Simulation summary

Be interstitial in a-Ti47N33O20 (largest interstitial voids as initial sites, relaxed, arithmetic mean over sites) was studied in PBEsol on r2SCAN geometries (remark: the same calculation in r2SCAN missed its lab check; a learned potential made the glass; the glass settled further at some sites; single hops understate the barrier to diffusion), where its smallest single-jump activation barrier equals 0.92 eV and its solution energy at the transition state of the lowest-barrier hop (bulk Be reference) equals 0.57 eV.
Within RPBE on r2SCAN geometries, Zn interstitial in a-W64B20N16 (largest interstitial voids as initial sites, relaxed, arithmetic mean over sites) (remark: the same calculation in r2SCAN missed its lab check; a learned potential made the glass; single hops understate the barrier to diffusion) is found to have a smallest single-jump activation barrier of 1.93 eV and a solution energy at the transition state of the lowest-barrier hop (bulk Zn reference) of 3.16 eV.